Computed values

α-cristobalite SiO2(101) surface with 4.9 single silanol groups per nm², C atom (in C3H9O4Si; bonded to 3 H and Si) of the adsorbed product of the step O-SiHMe(OEt)* + O3 → O-SiMe(OEt)(OOOH)* (earlier: SiHMe(OEt)2 binds at O-H and loses OEt as EtOH), coverage 0.61 per nm² by PBEsol ΔSCF on r2SCAN+rVV10 geometries (remark: its lab check passed, but had no case like this; the product may have lower forms) => C 1s core-level binding energy (CLBE, from the surface's pre-adsorption vacuum level, aligned to one measured peak) 290.42 eV
C2H5 adsorbed on the (111) surface of Rh precovered with 2.5 Me-amd per nm², 1.57 nm² cell, Me-amd: N,N'-dimethylacetamidinate by optB88-vdW//rev-vdW-DF2 (remark: the same calculation in rev-vdW-DF2 missed its lab check on clean surfaces; the clean surface's cell may differ in width) => adsorption energy penalty vs. the clean surface (positive = weaker binding) 0.00 eV
ordered In0.25Al0.75As in P-43m, no. 215, boron substitutional on aluminum, an ordered alloy by DD-RSH-CAM => only thermodynamically stable charge state 0.00 e
Zn(C2H5)2* on C2H5-precovered Mo(110), 3.6 C2H5 nm⁻², 1.12 nm² cell by RPBE//rev-vdW-DF2 (remark: the same calculation in rev-vdW-DF2 missed its lab check on clean surfaces; the layer rearranges into a higher form than its reference, and a lower one may exist; an adsorbed state may be short-lived; it may split as it lands) => adsorption energy penalty vs. the clean surface (positive = weaker binding) 0.72 eV
amorphous Ga-Zn oxide (Ga:Zn = 1:2), O atom (bonded to 1 Ga and 2 Zn at 1.83 to 1.85 Å), defect-free, quenched sample 7 by HSE06 on r2SCAN geometries (remark: such values missed their lab check; a learned potential made the glass) => C_Q (e²qQ/h) of ¹⁷O 5.65 MHz
HfZrO4 in Pc, Sc on Hf's site next to interstitial H, polar orthorhombic phase, Hf and Zr in alternate (001) planes, charge -1, spin 1/2, about C1 symmetry, nucleus: Sc with 7 O at 2.10 to 2.32 Å and 1 H at 2.36 Å, part of the defect, 3.77 Å from the atom with the most spin by DD-PBE0 on HSE06 geometries (remark: not checked against measurements; this charge is never the stable one) => C_Q(⁴⁵Sc) -8.07 MHz
amorphous In-Ga-Zn oxide (In:Ga:Zn = 1:1:4), Zn atom (bonded to 3 O; to 4 O without the defect; 1.65 Å from the defect) at an O vacancy (charge 0; the missing O was bonded to 1 In and 3 Zn; nearest metals Zn at 1.5 Å, Zn at 1.6 Å, Zn at 1.6 Å, In at 2.4 Å and Zn at 3.6 Å) by DFT (r2SCAN) (remark: such values missed their lab check; a learned potential made the glass) => ⁶⁷Zn quadrupolar coupling constant C_Q -22.9 MHz, asymmetry parameter of the nuclear quadrupole interaction 0.83
diamond cubic Si in Fd-3m, Au on Si's site next to Ga on Si's site, charge 0, spin 1, about C3v symmetry, nucleus: Si with 4 Si at 2.36 to 2.37 Å, 5.82 Å from the atom with the most spin, mean of 3 alike by hybrid DFT (HSE06) (remark: the ground state is unsure; the isotropic part lacks core polarization) => isotropic part of the ²⁹Si hyperfine tensor -5.74 MHz, anisotropic ²⁹Si hyperfine constant b (A∥ = a + 2b) -1.44 MHz
Pca2_1 Hf0.5Zr0.5O2(111) ferroelectric capacitor with Pt(111) electrodes under short-circuit boundary conditions, 6 cation planes thick, ordered alloy, fcc Pt strained to fit the film, abrupt single-domain model, polarization counted from cubic fluorite, with 1/2 O added and 1/2 H added for each outermost cation at its top interface, polarized toward the top interface by LDA on r2SCAN+rVV10 geometries (remark: not checked against measurements; an electrode reconstructed) => out-of-plane electric field E_z inside the film (negative if antiparallel to P) 1.7 MV/cm
I atom on Ru(0001) precovered with 3.1 N,N′-dimethylacetamidinate (Me-amd) groups per nm², 1.59 nm² cell, Me-amd: N,N'-dimethylacetamidinate by RPBE//rev-vdW-DF2 (remark: the same calculation in rev-vdW-DF2 missed its lab check on clean surfaces) => chemisorption or physisorption energy (negative if bound) -2.07 eV
hydroxyl-terminated α-Al2O3(0001) (15.3 μ-OH/nm²), band of the antisymmetric C-H stretch of CH3 bonded to C (mixed with the C-H stretch of CH2 bonded to two C; 2 modes per cell) at the reacting site after the step O-H* + Si(nPr)Cl3 → O-Si(nPr)Cl2* + HCl, 1.4 nm² cell by DFT (PBEsol) (remark: the product may have lower forms) => average length of the stretching bonds 1.105 Å
a shorted capacitor of wurtzite Al0.67Sc0.33N (0001) between Pt(111) electrodes, 8 cation planes thick, ordered alloy with zigzag chains of the rarer cation, fcc Pt strained to fit the film, abrupt single-domain model, with Nb in place of the metal of the electrode's first plane at its top interface, polarized away from the top interface by TASK on r2SCAN+rVV10 geometries (remark: not checked against measurements; an electrode reconstructed) => out-of-plane electric field E_z inside the film (negative if antiparallel to P) 9.3 MV/cm
amorphous InGaZnO4 with 6.9 OH/nm², band of the O-H stretch of OH bonded to Ga and In (one mode per cell) at the reacting site before the step O-SiH2(NEt2)* + H2O → O-SiH2(OH)* + HNEt2 (earlier: SiH2(NEt2)2 binds at O-H and loses NEt2 as HNEt2), 1.2 nm² cell by rev-vdW-DF2 (remark: one small patch, and a learned potential made the glass) => average length of the stretching bonds 0.973 Å
indium gallium oxide (amorphous, 1 In per 5 Ga), O atom (bonded to 3 Ga; 2.88 Å from the defect) at an O vacancy holding two H (charge 0; as two H on metals; the missing O was bonded to 1 In and 2 Ga; nearest metals Ga at 2.0 Å, In at 2.0 Å, Ga at 2.4 Å, Ga at 3.0 Å and Ga at 3.2 Å) by LAK on r2SCAN geometries (remark: such values missed their lab check; a learned potential made the glass) => C_Q (e²qQ/h) of ¹⁷O 3.80 MHz
a shorted capacitor of tetragonal (P4mm) BaTiO3 (001) between Pt(001) electrodes, 17 cation planes thick, ending in TiO2, fcc Pt strained to fit the film, abrupt single-domain model, with Nb in place of all the outermost cations at its top interface, polarized toward the top interface, reached by spontaneous reversal from the opposite polarity, planes counted from the interface that the polarization points away from by r2SCAN+rVV10 (remark: not checked against measurements) => cation–anion polar displacement along the film normal in cation plane 7 0.15 Å, cation–anion polar displacement along the film normal in cation plane 8 0.14 Å, cation–anion polar displacement along the film normal in cation plane 9 0.15 Å, cation–anion polar displacement along the film normal in cation plane 10 0.14 Å, cation–anion polar displacement along the film normal in cation plane 11 0.15 Å, cation–anion polar displacement along the film normal in cation plane 12 0.14 Å
indium zinc oxide (amorphous, 5 In per 1 Zn), O atom (bonded to 4 In; 3.56 Å from the defect) at an O vacancy holding one H (charge -1; as H on metal; the missing O was bonded to 3 In; nearest metals In at 1.8 Å, In at 2.1 Å, In at 2.4 Å, In at 3.4 Å and In at 3.6 Å) by HSE06 on r2SCAN geometries (remark: such values missed their lab check; a learned potential made the glass; it may ionize in a larger cell; metals trap two of the electrons, and in HSE06 such forms are almost never as stable as charge +1; the sign means little, as η is near 1) => C_Q (e²qQ/h) of ¹⁷O 2.91 MHz
pristine NiAl(110), F atom (bonded to 2 Al of the surface) of reacted hexafluorobutadiene (split into 2 × F (on Al) and C4F4 (on Al and Ni)), coverage 1.08 per nm² by RPBE ΔSCF on r2SCAN+rVV10 geometries (remark: not checked against measurements; other products may be lower) => ΔE_B(F 1s) + Φ(adsorbate-free surface), relative to gaseous C4F6 F bonded to C at 1.35 Å -4.04 eV
indium gallium oxide (amorphous, 2 In per 1 Ga), In atom (bonded to 5 O; 3.61 Å from the defect) at an O vacancy (charge 0; the missing O was bonded to 1 In and 2 Ga; nearest metals In at 1.8 Å, Ga at 1.8 Å, Ga at 2.7 Å, Ga at 3.0 Å and In at 3.6 Å) by DFT (r2SCAN) (remark: such values missed their lab check, which had only other elements; a learned potential made the glass; the structure isn't a minimum in HSE06; it may ionize in a larger cell) => C_Q(¹¹⁵In) -322 MHz, asymmetry parameter of the nuclear quadrupole interaction 0.89
niobium trialuminide (NbAl3) in I4/mmm, no. 139, germanium substitutional on niobium, rich limits set by the pure elements or spontaneous vacancies, ignoring other compounds by DFT (r2SCAN) (remark: not checked against measurements) => solution energy of Ge under Nb-rich conditions, relative to bulk Ge 4.49 eV, solution energy of Ge under Al-rich conditions, relative to bulk Ge 2.56 eV
monoclinic ZrO2 in P21/c, Cu on Zr's site by DFT (r2SCAN) (remark: this charge state isn't settled) => distance between Cu and its nearest neighbor O in the +3 charge state 1.79 Å, Cu dopant offset from the lattice site at q = +3 0.89 Å
the reaction AlH3(N(CH3)3)* → AlH3* + N(CH3)3* on Al/Sc-terminated Al3Sc(111) precovered with 2.5 acac per nm², 2.03 nm² cell, acac: acetylacetonate by r2SCAN+rVV10//rev-vdW-DF2 (remark: the same calculation in rev-vdW-DF2 missed its lab check on clean surfaces' barriers; the barrier may be too high, as the path starts above the reactants' lowest state) => transition-state energy relative to the gas-phase reactant 0.52 eV
α-quartz germanium(IV) oxide, platinum interstitial migration, path: the lowest for long-range travel along one line, charge 0 by DFT (r2SCAN) (remark: a rival form or path lies close; not checked against measurements) => lowest eigenvalue of the saddle-point elastic dipole tensor relative to the orientation-averaged ground state (positive for lattice expansion) -3.5 eV, second-largest eigenvalue of the migration dipole tensor P_sad − ⟨P_gs⟩, ground state averaged over its orientations, positive sign for dilation 1.4 eV, maximum eigenvalue of the elastic dipole difference P_saddle − ⟨P_gs⟩, with ⟨ ⟩ the average over orientations (positive = expansive) 4.9 eV
tetragonal strontium titanium trioxide, silver substitutional on titanium, charge 0, spin 1/2, about C1 symmetry, nucleus: Ti with 6 O at 1.87 to 2.05 Å, 3.96 Å from the atom with the most spin, mean of 2 alike by hybrid DFT (HSE06) (remark: hardly checked against measurements for such a metal; this charge is never the stable one; some of the distortion may be the host's own) => ⁴⁷Ti hyperfine matrix eigenvalue with the smallest absolute value -9.19 MHz, ⁴⁷Ti principal hyperfine coupling constant (intermediate in magnitude) -9.40 MHz, largest-magnitude principal value of the ⁴⁷Ti hyperfine tensor -16.7 MHz, core-polarization contribution to the ⁴⁷Ti isotropic hyperfine coupling 1.03 MHz
hexagonal boron nitride, pair made of an aluminum substitutional on boron and a carbon substitutional on boron, at the measured lattice, charge -1 by DFT (r2SCAN) (remark: such values missed their lab check, which had only other elements) => initial-state B 1s core-level binding-energy shift relative to the perfect crystal (single atom 2.2 Å from the defect center, lower value of the 2 inequivalent sites at that distance) -0.55 eV, initial-state B 1s core-level binding energy shift relative to the pristine crystal for an atom 2.2 Å from the defect center (higher value of 2 inequivalent site types at that distance) -0.25 eV, B 1s XPS binding energy shift from the pristine host (initial-state approximation, one atom 2.7 Å away from the defect center) -2.24 eV, B 1s XPS binding energy shift from the pristine host (initial-state approximation, one atom 3.0 Å away from the defect center) -1.04 eV, B 1s XPS binding energy shift from the pristine host (initial-state approximation, one atom 3.1 Å away from the defect center) -1.06 eV, B 1s XPS binding energy shift from the pristine host (initial-state approximation, one atom 3.4 Å away from the defect center) -1.15 eV